Calculated properties

| Crystal | Symmetry | Case | Functional | Remark | Result |
|---|---|---|---|---|---|
| the reaction SiFCH3* → SiCH3* + F* on Si-terminated C54-TiSi2(111) | - | - | r2SCAN+rVV10//rev-vdW-DF2 | not checked against measurements | reaction energy with each species adsorbed separately 0.39 eV |
| amorphous InGaZnO4 (cooled at 270 K/ps) | - | 12 non-hydroxyl O atoms (those within 4 Å of the defect) at interstitial H (charge +1; as a hydroxyl; nearest metals In at 2.7 Å, Zn at 2.8 Å, In at 2.8 Å, In at 3.1 Å and In at 3.1 Å) | r2SCAN meta-GGA | not checked against measurements; a learned potential made the glass; includes a lasting rearrangement of the glass; without the cell's charged background, about 0.2 eV higher per unit of positive charge | initial-state ⟨E_B(defect) − E_B(no defect)⟩ for the O 1s level of the same atoms 0.05 eV |
| cluster of 3 Ru atoms on the bare monoclinic ZrO2(-111) surface | - | lowest-energy structure found, unreacted with the surface | rev-vdW-DF2 | the same calculation in r2SCAN+rVV10 missed its lab check; rests on an intact structure that is metastable against reacting with the surface; the flat form isn't level | island binding energy per atom with respect to well-separated adatoms (> 0 if bound) 1.04 eV; dissociation energy for loss of one atom as an isolated adatom 1.79 eV |
| monoclinic HfO2 | P21/c | W on Hf's site, charge +2 | r2SCAN meta-GGA | - | separation between tungsten and its 4th closest neighboring oxygen atom 2.01 Å; W–O stretching force constant for the 4th nearest O atom 6.9 eV/Å²; separation between tungsten and its 5th closest neighboring oxygen atom 2.03 Å; W–O stretching force constant for the 5th nearest O atom 5.1 eV/Å²; separation between tungsten and its 6th closest neighboring oxygen atom 2.14 Å; W–O stretching force constant for the 6th nearest O atom 1.6 eV/Å² |
| amorphous fluorinated silicon oxide (SiOF) with 7 at.% fluorine (simulation cell Si36F8O68) | - | reaction Si-F + HCl → Si-Cl + HF of one molecule with one Si-F bond, attack at a single representative 1.58 Å bond, on a four-coordinate Si with F at 1.58 Å and O at 1.60, 1.60 and 1.63 Å, departing F bound to 1 Si | r2SCAN on r2SCAN+rVV10 geometries | barely checked against measurements; the glass is a bond-switching model; probably about 0.2 eV too low, to judge by coupled cluster on molecules | transition-state energy relative to the gas-phase molecule and pristine glass 1.83 eV; E_act with respect to the molecule's most favorable state next to the bond 1.83 eV |
| gas-phase reaction Al(CH3CH(CH2)CH3)2F → Al(CH3CH(CH2)CH3)(CH3)F + CH3CHCH2 | - | - | transition-state theory on ωB97M-V//PBE0-D3(BJ) with Lindemann falloff | this method missed its lab check on main-group rates | log10 of the first-order rate constant in s⁻¹ at 300 °C under 100 Pa of N2 -1.2 |
| SeSn3Zr5 | P63/mcm, #193 | DFT-r2SCAN optimised crystal structure | PBEsol + Boltzmann transport with a constant relaxation time | the same calculation in r2SCAN missed its lab check on Hall coefficients for a constant mean free path; the mean Hall coefficient's sign depends on the scattering that is assumed; so anisotropic that a polycrystal's value can lie far from the mean | initial slope dρ_H/dB of the ordinary Hall resistivity for B ∥ a at 295 K (negative if electron-like) 9.39 ×10⁻¹⁰ m³/C; low-field ordinary Hall coeff. (295 K, B ∥ c, n-type negative) -2.49 ×10⁻¹⁰ m³/C; direction-averaged ordinary low-field Hall coefficient R_H at 295 K (negative for electrons) 5.43 ×10⁻¹⁰ m³/C |
| alpha-As2Te3 | C2/m | interstitial Si | HSE06 hybrid DFT | a lower state may be missing; the guest may have taken a host atom's site; spin-orbit coupling matters here, and is left out; this method missed its lab check | (2+/0) transition level above the valence band 0.50 eV; (2+/0) transition level below the conduction band 0.26 eV |
| Mo→Ru substitution (Mo in place of Ru) at the Σ3 (112)[1-10] symmetric tilt GB in CsCl-structure RuAl | - | most compressed Ru substitutional site, solute coverage 1/0.87 nm⁻² | r2SCAN meta-GGA | not checked against measurements; the host has moments that may be an artifact | impurity segregation energy with respect to a substitutional lattice site in bulk RuAl (negative if bound) -0.10 eV |
| aqueous [Cu(C2H3N3)2(H2O)3]²⁺ | - | square pyramidal, doublet, ligand bound by 2 ring N, protonated at ring N ×2; ligand, in any protonation state: 1,2,4-triazole | ωB97M-V/SMD//B3LYP-D4 with 12 explicit outer waters | - | total IAO charge on the outer water molecules 0.40 e |
| elemental silicon | - | vacancy-carbon pair (V_Si–C_Si), charge +1, spin 1/2, about C3v symmetry, nucleus: Si with 3 Si at 2.34 to 2.37 Å, 4.34 Å from the atom with the most spin, mean of 3 alike | r2SCAN on HSE06 geometries | sensitive to the k-mesh | N↑ − N↓ in the atom's Voronoi cell 0.011 electrons |
| GaN | P63mc | wurtzite structure, in shear on (10-10) along [0001], other stresses relaxed | r2SCAN meta-GGA | not checked against measurements; in r2SCAN an instability sets in before the peak; the crystal gives way abruptly | shear strain (engineering) at peak stress 36.8 % |
| surface reaction NiCl2(ads) + Si(ads) → NiCl(ads) + SiCl(ads) on Ni-terminated δ-Ni2Si(100) in the b < a < c setting | - | - | harmonic transition-state theory on r2SCAN+rVV10//rev-vdW-DF2 | the same calculation in rev-vdW-DF2 missed its lab check on barriers; the surface itself rearranges; the saddle is only one stage's, and another may be higher; DFT didn't follow the whole path | lg(k_f/s⁻¹) at 200 °C, site-normalised, unit coverages 10.2; lg(k_f/s⁻¹) at 300 °C, site-normalised, unit coverages 10.6; lg(k_f/s⁻¹) at 400 °C, site-normalised, unit coverages 10.9 |
| phosphosilicate glass with one P to eight Si (modelled as Si32P4O74) | - | one CH4 molecule, at one cell's lowest site, centred 2.99 Å from the nearest atom of the undisturbed glass, closest contact H to O 2.53 Å | PBE0-D3(BJ) on r2SCAN+rVV10 geometries | not checked against measurements; the glass is a bond-switching model | gas insertion energy E_ins (w.r.t. the free gas, negative for binding) -0.28 eV |
| La5Cu4P4O4Cl2 | I4/mmm | r2SCAN structure | DFT (PBEsol) | - | average carrier speed at the Fermi level 4.59 ×10⁵ m/s |
| dissociation of BHN(C(CH3)(NCH3))(CH3)* into Me-amd* and BH* on Ni(111) | - | Me-amd: N,N'-dimethylacetamidinate | rev-vdW-DF2 | - | breaking B-N bond distance at the TS 2.20 Å; transition-state imaginary-mode wavenumber with immobile slab atoms, sign dropped 145 cm⁻¹; net Bader charge of the adsorbate at the transition state -0.23 e; ΔZPE‡ (forward) -0.06 eV |